At the PET-OMat-S (machine-learned potential) level, WSn2S4Se2 (P1) (Cm-type ordering) (remark: doubtful: it includes the strain energy of another functional's geometry) shows a ΔE vs. C2/m order of -8.932 meV/atom.

According to TM, Ni3Sn (P63/mmc) (remark: doubtful: it includes the strain energy of another functional's geometry) has a formation energy per atom of -0.28 eV per atom. Experimentally, it has a formation enthalpy of -99.6 kJ/mol (LT, 298 K, nominal composition Ni0.74Sn0.26, tin solution calorimetry).

According to r²SCAN, PbHg3S2Se2 (Pmm2) (Amm2-type ordering) has a V/N of 30.1 A^3/atom.

At the GFN1-xTB (tight binding) level, B4NP2As (P3m1) (under an applied pressure of 7.5 GPa) shows a V/N of 10.4 A^3/atom.

According to PBEsol, MnFe2MgN (P4/mmm) has a μ_orb of the most magnetic element of 0.033 μ_B, a polycrystalline Poisson's ratio ν (Hill average) of 0.269, a longitudinal wave velocity of the polycrystalline aggregate of 7.329 km s⁻¹, a transverse acoustic velocity vT in polycrystalline form of 4.118 km s⁻¹ and a ΘD (elastic) of 619.1 K.

At the PET-OMat-S (machine-learned potential) level, PbCdSeTe (P2/m) shows a bulk modulus B of 45 GPa.

According to PBEsol, MgHg3Se4 (Pc) (+1% uniaxial strain along [001]) has a strain energy of 0.326 meV/atom and a uniaxial stress (tension positive) of 0.392 GPa.

According to PET-MAD-S 1.6 (machine-learned potential), Cu2SiTe3 (Cm) (Cm-type ordering) has a formation energy per atom of -0.05 eV per atom.